Al(C2H4)(C2H5)2 + OH abstraction channel of the gas-phase O + Al(C2H5)3 reaction by CCSD(T)//ωB97X-D3(BJ) => enthalpy of reaction at 298 K -62.8 kJ mol⁻¹
RhO(CH2CHCH2)(ads) → RhO(ads) + CH2CHCH2(ads) on Rh(100) by harmonic transition-state theory on r2SCAN+rVV10//rev-vdW-DF2 (remark: the same calculation in rev-vdW-DF2 missed its lab check on barriers) => log10(kf/s⁻¹) at 200 °C 9.7, log10(kf/s⁻¹) at 300 °C 10.3, log10(kf/s⁻¹) at 400 °C 10.8, log10 kb (s⁻¹ per site, unit coverages) at 300 °C 9.9
Pd2Si [P-62m], Y migration by the vacancy mechanism, on Pd's site, paired with a vacancy of Pd by PBEsol on r2SCAN geometries (remark: not checked against measurements; activation energies built on it missed their lab check) => migration barrier within the (001) plane 1.38 eV, upper bound on the 3D migration barrier 2.47 eV, highest transition-state energy among the impurity hops, referenced to the ground-state impurity–vacancy complex 0.88 eV
gas-phase protolysis Ir(EtCp)(CO)2 + HI → IrI(CO)2 + EtCpH, EtCpH: 1-ethylcyclopentadiene by transition-state theory with Eckart tunneling on ωB97M-V//ωB97X-D3(BJ) (remark: this method missed its lab check on rates) => log10 rate constant (cm3 molecule-1 s-1, 100 °C, high-P limit) -28.0, log10 rate constant (cm3 molecule-1 s-1, 200 °C, high-P limit) -25.1, log10 rate constant (cm3 molecule-1 s-1, 300 °C, high-P limit) -23.1, log10 rate constant (cm3 molecule-1 s-1, 400 °C, high-P limit) -21.7
zirconium diboride [P6/mmm, No. 191], migration of the Cl interstitial, highest-energy TS for 3D migration, Cl neighbors: 2 B by DFT-r2SCAN => Bader charge on Cl -1.21 e, chlorine atomic volume V from Bader partitioning 13.1 Å^3
monoclinic hafnia, S_O-Si_Hf pair, charge -1, spin 1/2, on the O site with 4 Hf at a mean 2.20 Å, about C1 symmetry, nucleus: O with 1 Si at 1.66 Å and 2 Hf at 2.10 to 2.19 Å, 1.66 Å from the atom with the most spin by DD-PBE0 on HSE06 geometries (remark: this charge is never the stable one) => ¹⁷O hyperfine coupling (Axx + Ayy + Azz)/3 -49.9 MHz, axial component of the ¹⁷O hyperfine tensor, (A∥ − A_iso)/2 -4.44 MHz, ¹⁷O quadrupole coupling constant -3.19 MHz, integrated spin magnetization in the atom's Voronoi volume 0.034 electrons
C [Fd-3m], Mg on C's site next to S on C's site, charge -2 by DFT-r2SCAN (remark: such values missed their lab check; one k-point can split like atoms by about 0.3 eV) => initial-state chemical shift of the carbon 1s binding energy for one atom 1.5 Å from the centre of the defect, referenced to the perfect lattice -5.71 eV, C 1s ΔBE (initial state, defective minus perfect crystal, 2-atom average at 1.9 Å from the defect center) -4.20 eV, C 1s ΔBE (initial state, defective minus perfect crystal, 2-atom average at 2.4 Å from the defect center) -1.99 eV, C 1s ΔBE (initial state, defective minus perfect crystal, 2-atom average at 2.5 Å from the defect center) -1.40 eV, C 1s binding energy shift from the defect-free crystal in the initial-state approximation, for one atom 2.6 Å from the defect centre (lower value of 2 site types at this distance) -2.83 eV, C 1s BE(defective) − BE(pristine), initial state only, single atom, higher-valued of 2 kinds of site at 2.6 Å from the defect centre -1.70 eV
SiH3CH3* → CH3* + SiH3* over CoSi(100) terminated by Co and Si, cyclopentadienyl precoverage 1.9 nm⁻², slab area 1.56 × 10⁻¹⁴ cm² per cell by r2SCAN+rVV10//rev-vdW-DF2 (remark: not checked against measurements; it may split as it lands; the slab's lower magnetic state isn't used) => surface reaction energy ΔE, each adsorbate in its own cell -0.19 eV
CH3 on Cl-precovered Ir(111) (7.8 Cl/nm²), slab area 1.03 × 10⁻¹⁴ cm² per cell by rev-vdW-DF2 (remark: this method missed its lab check on clean surfaces; the layer rearranges into a higher form than its reference, and a lower one may exist; the search may have missed a lower arrangement of the layer) => adsorption energy ΔE_ads (exothermic negative) -1.74 eV, change in adsorption energy relative to the clean surface (positive = weaker binding) 0.48 eV
amorphous indium gallium oxide with an atomic In:Ga ratio of 1:2, O atom (bonded to 1 In and 2 Ga; 2.69 Å from the defect) at interstitial H (charge -1; as H on metal; nearest metals In at 1.8 Å, Ga at 1.9 Å, Ga at 2.6 Å, In at 2.7 Å and Ga at 3.2 Å) by DFT-r2SCAN (remark: not checked against measurements; a learned potential made the glass; usually not the lowest form at this charge; without the cell's charged background, about 0.2 eV higher per unit of positive charge; with the core hole its sign may differ) => initial-state ΔBE(O 1s) vs. the O mean in the defect-free film -0.14 eV, initial-state O 1s core-level binding energy shift relative to the same atom in the defect-free structure -0.47 eV
thermal ALD of Ru on Ru(10-11) using (ethylbenzene)(1,3-cyclohexadiene)Ru(0) followed by H2O, doses: 10 Pa for 2 s then 100 Pa for 10 s, with 5 s purges, PhEt: ethylbenzene, chd: 1,3-cyclohexadiene by a mean-field microkinetic model on r2SCAN+rVV10//rev-vdW-DF2 (worse than guessing on published processes) (remark: this model missed its lab check; the model has no sink for the precursor's carbon, so any that stays limits growth; self-limited growth) => net GPC (Ru, 400 °C) 2.4 atoms/nm²
single ruthenium adatom on the silicon (100)-(2×1) surface with one chlorine atom bonded to every dimer atom, adsorbate–surface reactions permitted by DFT-PBEsol (remark: the same calculation in r2SCAN+rVV10 missed its lab check; an atom lies within the surface; it reacts with the surface, and a lower structure may well be missing) => E_bind vs. free atom (> 0 if bound) 6.36 eV
zircon (ZrSiO4), point defect H_i, spin-polarized, total moment 1 μB at charge state 0 and 0 μB at charge state -1, not the lowest-energy structure but a metastable one at charge state 0 by DFT-r2SCAN (remark: one charge is never the lowest (negative U); such energies were too low in their lab check) => vertical emission energy for radiative electron capture at charge state 0 0.43 eV, vertical electron photoionization energy of the defect in charge state -1 4.40 eV, vertical emission energy for radiative hole capture at charge state -1 0.83 eV, vertical optical transition energy for hole ionization at q = 0 4.81 eV
O2 on an initially clean (110) surface of IrO2, molecularly adsorbed at 0.83 per nm² by RPBE (remark: the thin slab distorts) => shortest O(adsorbate)-Ir(surface) bond length 2.01 Å
the aqueous cleavage of the Si-O bond of Si(OH)2-O in the ring Si(OH)2O(SiH2O)4 (a cluster model of SiO2) by H3PO4 with H3O⁺, 3 further explicit waters, etchant at 1 mol/L, its parts already together, associative path by LC-ωPBE-D3(BJ)/SMD//B3LYP-D4 (remark: this method missed its lab check; the change with temperature is unreliable) => log10 of the Eyring rate constant per bond (s⁻¹) at 80 °C and 1 M preassociated etchant 1.7, log10 of the Eyring rate constant per bond (s⁻¹) at 160 °C and 1 M preassociated etchant 1.6
InGaZnO4 with an amorphous structure, O atom (bonded to 1 In, 1 Ga and 1 Zn; 3.29 Å from the defect) at an O vacancy holding one H (charge -1; as H on metal; the missing O was bonded to 3 In; nearest metals In at 1.7 Å, In at 1.8 Å, In at 2.2 Å, Zn at 3.1 Å and In at 3.2 Å) by DFT-r2SCAN (remark: not checked against measurements; a learned potential made the glass; it may ionize in a larger cell; metals trap two of the electrons, and in HSE06 such forms are almost never as stable as charge +1; without the cell's charged background, about 0.2 eV higher per unit of positive charge; with the core hole its sign may differ) => initial-state ΔBE(O 1s) vs. the O mean in the defect-free film -0.39 eV, initial-state O 1s core-level binding energy shift relative to the same atom in the defect-free structure -0.38 eV